DFT results

a free-standing (101) film of 8 cation layers cut from polar orthorhombic (Pca21) Hf0.5Zr0.5O2, polar axis c, Hf and Zr in alternate planes, with 4 H2O taken up on each face and 1 × (H⁺ taken off on the positive face and H⁺ added on the negative face) per 37 Å² cell | r²SCAN+rVV10 (remark: not checked against measurements; the bare film is only metastable; some molecules are loosely bound and turn easily; sensitive to the arrangement of H) | ionization energy shift with respect to the bare film (referenced to the bulk band edge, average of both faces) -1.03 eV
free-standing HfO2 slab (parent phase: polar orthorhombic Pca21, orientation: (011), cation layers: 8), polar axis c, with 1 H2O taken up on each face and 1 × (H⁺ taken off on the positive face and H⁺ added on the negative face) per 37 Å² cell | r²SCAN+rVV10 (remark: not checked against measurements; the bare film is only metastable; sensitive to the arrangement of H) | ionization energy shift with respect to the bare film (referenced to the bulk band edge, average of both faces) 0.97 eV